Simulation summary

Within PBEsol, HgCdPdEu (F-43m, #216) is found to have a magnetic moment of 1.7 μ_B/atom.